DFT results

formula & symmetry & case & theory & result \\
\hline
NbIr & Pmma & (100) surface, 20.5-Å-thick slab & PBEsol & density of states within about 0.2 eV of the Fermi energy 0.707 states/eV per atom \\
WFe$_{5}$Al$_{4}$ & P4/mmm & - & HSE12s & density of states within about 0.2 eV of the Fermi energy 0.262 states/eV per atom; degree of spin polarisation around E$_{F}$ -5.18 %; maximum atom-resolved spin moment 3.200 μB \\
BaIr$_{2}$As$_{2}$ & I4/mmm & - & LDA & density of states within about 0.2 eV of the Fermi energy 0.560 states/eV per atom \\
Y$_{3}$Ru$_{2}$Au & P4/mmm & - & HSE06 & density of states within about 0.2 eV of the Fermi energy 0.420 states/eV per atom \\
La2NiGaSi2 & Imm2 & (010) surface, 6.3 Å film & r2SCAN & density of states within about 0.2 eV of the Fermi energy 0.870 states/eV per atom \\
Rh$_{2}$NiAl$_{4}$ & R-3m & (0001) surface, 13.3-Å-thick slab & HSE06 & density of states within about 0.2 eV of the Fermi energy 0.262 states/eV per atom \\
HfTaGe & I4/mmm & (001) surface, 14.6-Å-thick slab & SOGGA & density of states within about 0.2 eV of the Fermi energy 0.567 states/eV per atom \\
MgSc$_{3}$In$_{2}$ & - & (110)-oriented film, thickness ≈ 8 Å, Tl substituted for the outermost In & HSEsol & density of states within about 0.2 eV of the Fermi energy 0.849 states/eV per atom \\
ScPdGa & P-6m2 & (11-20) surface, 13.1-Å-thick slab & r²SCAN-L & density of states within about 0.2 eV of the Fermi energy 0.670 states/eV per atom \\
Mn3B4 & Immm & (100) surface, 5.8 Å film & HSE06 & density of states within about 0.2 eV of the Fermi energy 0.239 states/eV per atom; degree of spin polarisation around E$_{F}$ -28.01 %; maximum atom-resolved spin moment 3.664 μB \\
Pd$_{4}$Al & P2$_{1}$3 & (001) surface, 9.9-Å-thick slab & LDA & density of states within about 0.2 eV of the Fermi energy 0.528 states/eV per atom \\
CaZn2AlSi & I-4m2 & - & r²SCAN+rVV10 & density of states within about 0.2 eV of the Fermi energy 0.175 states/eV per atom \\